Computed values

- an adlayer of AlCl on Mo(111), 1.2 nm² cell: optB88-vdW//rev-vdW-DF2 (remark: not checked against measurements) mean adsorption energy per adsorbate (negative if bound) (2.5 per nm²) -3.47 eV, mean adsorption energy per adsorbate (negative if bound) (3.3 per nm²) -3.49 eV, mean adsorption energy per adsorbate (negative if bound) (4.2 per nm²) -3.45 eV, mean adsorption energy per adsorbate (negative if bound) (5.0 per nm²) -3.38 eV, mean adsorption energy per adsorbate (negative if bound) (5.8 per nm²) -3.33 eV, mean adsorption energy per adsorbate (negative if bound) (7.5 per nm²) -3.17 eV
- an adlayer of C6H6 on Al-terminated Al3Ti(110), 1.87 nm² cell: rev-vdW-DF2 (remark: not checked against measurements; at best metastable in rev-vdW-DF2; a forced packing, past saturation; lies above a mixture of thinner and denser layers in rev-vdW-DF2) mean adsorption energy per adsorbate (negative if bound) (3.7 per nm²) 0.79 eV
- AlCl/Rh(111), periodic surface cell of 1.01 square nanometres: RPBE//rev-vdW-DF2 (remark: not checked against measurements) mean adsorption energy per adsorbate (negative if bound) (1.0 per nm²) -2.87 eV, mean adsorption energy per adsorbate (negative if bound) (7.9 per nm²) -2.95 eV, mean adsorption energy per adsorbate (negative if bound) (8.9 per nm²) -2.76 eV, mean adsorption energy per adsorbate (negative if bound) (9.9 per nm²) -2.56 eV
- CO/W(110), periodic surface cell of 1.14 square nanometres: optB88-vdW//rev-vdW-DF2 mean adsorption energy per adsorbate (negative if bound) (0.9 per nm²) -1.95 eV, mean adsorption energy per adsorbate (negative if bound) (3.5 per nm²) -2.01 eV, mean adsorption energy per adsorbate (negative if bound) (5.3 per nm²) -1.95 eV, mean adsorption energy per adsorbate (negative if bound) (7.0 per nm²) -1.94 eV, mean adsorption energy per adsorbate (negative if bound) (8.8 per nm²) -1.92 eV, mean adsorption energy per adsorbate (negative if bound) (10.5 per nm²) -1.92 eV
- an adlayer of N(CH3)3 on Ru(0001), 1.02 nm² cell: RPBE//rev-vdW-DF2 (remark: at best metastable in rev-vdW-DF2) mean adsorption energy per adsorbate (negative if bound) (3.9 per nm²) 0.78 eV
- an adlayer of NH3 on Si-terminated hexagonal MoSi2(10-11), 1.07 nm² cell: optB88-vdW//rev-vdW-DF2 (remark: not checked against measurements) mean adsorption energy per adsorbate (negative if bound) (0.9 per nm²) -0.91 eV
- adlayer of NO on the Al termination of RuAl(100), periodic surface cell of 1.07 square nanometres: rev-vdW-DF2 (remark: not checked against measurements; at best metastable in rev-vdW-DF2) mean adsorption energy per adsorbate (negative if bound) (3.7 per nm²) -3.21 eV, mean adsorption energy per adsorbate (negative if bound) (7.4 per nm²) -3.04 eV, mean adsorption energy per adsorbate (negative if bound) (8.4 per nm²) -3.00 eV
- an adlayer of NO on Si-terminated C49-TiSi2(021) (axes a < c < b), 1.36 nm² cell: RPBE//rev-vdW-DF2 (remark: not checked against measurements; at best metastable in rev-vdW-DF2) mean adsorption energy per adsorbate (negative if bound) (3.7 per nm²) -1.67 eV